GaSF, neutral Ga vacancy in a sheet, 48-atom cell, from the pure elements by MACE-MPA-0 (machine-learned potential) => defect formation energy 5.22 eV
Cr2CoB2 (space group P4/mbm), neutral B vacancy, 40-atom cell, from the pure elements by r2SCAN+rVV10 => defect formation energy 1.95 eV
NbP2Si2Ta (space group P4mm, #99), neutral tantalum vacancy defect (VTa), 24-atom cell, from the pure elements by BLYP (remark: doubtful: it includes the strain energy of another functional's geometry) => defect formation energy 3.17 eV
Ir7Mo (space group Fm-3m, #225), neutral iridium vacancy defect (VIr) (next to 10 Ir and 2 Mo), 32-atom cell, Ir-rich by r2SCAN (remark: doubtful) => defect formation energy 2.39 eV
Se6Sn2Zr, neutral antisite selenium on the tin sublattice (SeSn) in a sheet, 36-atom cell, from the pure elements by HSE06 => defect formation energy 1.84 eV
HfPd6Ta (space group P63/mmc, #194), neutral antisite palladium on the tantalum sublattice (PdTa), 48-atom cell, from the pure elements by MS-B86bl (remark: doubtful: it includes the strain energy of another functional's geometry) => defect formation energy 0.53 eV
CaMg5Y4 (space group P4/mmm, #123), neutral yttrium vacancy defect (VY) (8-fold site), 40-atom cell, from the pure elements by PBEsol => defect formation energy 1.78 eV
Al2Cu3Y (space group P6/mmm, #191), neutral antisite copper on the aluminum sublattice (CuAl), 36-atom cell, from the pure elements by r2SCAN+SOC (remark: doubtful: it includes the strain energy of another functional's geometry) => defect formation energy 0.72 eV
YRuAl11 (space group P-1), neutral Al vacancy (next to 10 Al), 26-atom cell, from the pure elements by mBEEF (remark: doubtful: it includes the strain energy of another functional's geometry) => defect formation energy -0.33 eV
K2ZnO2 (space group Ibam), neutral Li interstitial, 30-atom cell, from the pure elements by vdW-DF3-opt2 (remark: doubtful: it includes the strain energy of another functional's geometry) => defect formation energy 1.18 eV
GaAlS2Se (space group Cm), neutral Al vacancy, 30-atom cell, from the pure elements by PET-OMat-S (machine-learned potential) => defect formation energy 4.74 eV
Cd2MgSe4Zn (space group P-42m, #111), neutral selenium vacancy defect (VSe), 32-atom cell, from the pure elements by r2SCAN => defect formation energy 3.17 eV
In2Ga6AsSb7 (space group Cm), neutral Ga vacancy (site 4 of 6), 48-atom cell, from the pure elements by r2SCAN (remark: doubtful) => defect formation energy 1.89 eV
Ti5Mo3C2N2 (space group C2), neutral Ti vacancy (site 1 of 4), 36-atom cell, from the pure elements by BEEF-vdW (remark: doubtful: it includes the strain energy of another functional's geometry) => defect formation energy 3.00 eV
TiPd5Sb (space group P4/mmm), neutral Ti vacancy, 28-atom cell, from the pure elements by r2SCAN => defect formation energy 2.40 eV
Pd9In2Sb (space group P4/mmm), neutral Pd vacancy (site 4 of 4), 24-atom cell, from the pure elements by r2SCAN+D3(BJ) => defect formation energy 1.15 eV